ordered Hf₀.₁₂₅Zr₀.₈₇₅Si (Cm); r2SCAN meta-GGA; density of states N(E) averaged over approximately E_F ± 0.4 eV: 0.278 states/eV per atom